| compound | space group | system | functional | remark | result |
|---|---|---|---|---|---|
| CdZn3Mg2Se4Te2 | P1, no. 1 | - | MS-B86bl | doubtful: it includes the strain energy of another functional's geometry | energy of formation -0.75 eV per atom |
| InAl3Se4 | Pm-3m, no. 221 | - | TM | doubtful | density of states within about 0.2 eV of the Fermi level 0.472 states/eV per atom |
| SnGe8Si3 | Pmm2, no. 25 | - | GFN1-xTB (tight binding) | - | lowest optical phonon at the zone centre (negative if imaginary) 32.91 cm⁻¹ |
| CoAu2CuSn2 | Immm | -1.5% uniaxial strain along [100] | PBEsol+SOC | not the ground state | net moment 0.13 μB per atom |
| Pt5Fe | Cmmm, no. 65 | - | PET-OMat-S (machine-learned potential) | - | shear modulus (Hill average) 72.80 GPa; Young's modulus (Hill average) 191.8 GPa; Poisson's ratio (Hill average) 0.318; longitudinal speed of sound in a polycrystal 3.799 km/s; transverse speed of sound in a polycrystal 1.965 km/s; elastic Debye temperature 264.7 K |
| Zn2HgSe3 | Imm2, no. 44 | - | DFT-LDA | doubtful: it includes the strain energy of another functional's geometry | energy of formation -0.50 eV per atom |
| Ca3PIBr2 | P4/mmm, no. 123 | - | optB88-vdW | - | mean electron mass 0.37 electron masses |
| InAl3N2PAs | P1, no. 1 | - | AM05 | doubtful: it includes the strain energy of another functional's geometry | energy of mixing from In4N2PAs and Al4N2PAs in the I-4 structure -2.350 meV/atom |
| ScZnRbBr6 | P312, no. 149 | - | r2SCAN meta-GGA | - | volume 34.7 Å³ per atom |
| PtIrSi2 | Pmc21, no. 26 | - | r2SCAN meta-GGA | - | electron-phonon coupling constant λ 0.297; electrons' mean free path at 300 K 11.26 nm |
| Ta2BaAs2O11 | R-3m, no. 166 | biaxially strained by -1.2% in the (11-20) plane | r2SCAN meta-GGA | - | lowest optical phonon at the zone centre (negative if imaginary) -91.97 cm⁻¹; mean electronic relative permittivity 3.623; long-wavelength refractive index (mean over directions) 1.903 |
| CaMg3Se4 | Cm | -3.6% uniaxial strain along [010], other dimensions held | DFT (PBEsol) | - | energy relative to the unstrained cell 7.009 meV/atom; uniaxial stress, positive in tension -2.270 GPa |